formula  space group  theory  result  experiment
Rb2AgAlC6  Pmm2  r2SCAN  density 2.86 g/cc; decomposition energy ΔEd (compound minus competing phases) 378 meV/atom; E_coh 5.06 eV atom⁻¹  -
CaHI  P4/nmm, #129  r2SCAN+rVV10  density 3.97 g/cc; decomposition energy ΔEd (compound minus competing phases) -33 meV/atom; E_coh 3.31 eV atom⁻¹  density = 3.65 g/cm³ (PbClF type, 298 K)
alpha-NaN3  -  r2SCAN  density 1.93 g/cc; decomposition energy ΔEd (compound minus competing phases) -20 meV/atom; E_coh 3.99 eV atom⁻¹  NaN3 (R-3m): density = 1.85 g/cm³ (298 K)
K2Pt  Fm-3m  r2SCAN+rVV10  density 4.35 g/cc; decomposition energy ΔEd (compound minus competing phases) 183 meV/atom; E_coh 2.61 eV atom⁻¹  -
FeNbV2O7  P-1, #2  r2SCAN+U  density 5.06 g/cc; decomposition energy ΔEd (compound minus competing phases) 31 meV/atom  -
KMnCr2Te3  Pm, #6  PBE  density 5.46 g/cc; decomposition energy ΔEd (compound minus competing phases) 24 meV/atom; E_coh 3.25 eV atom⁻¹  -
BaNi3O6  C2/m, #12  r2SCAN  density 5.23 g/cc; decomposition energy ΔEd (compound minus competing phases) 11 meV/atom; E_coh 4.81 eV atom⁻¹  -
PbBiO2F  P4/nmm, #129  r2SCAN  density 8.43 g/cc; decomposition energy ΔEd (compound minus competing phases) 73 meV/atom; E_coh 3.90 eV atom⁻¹  -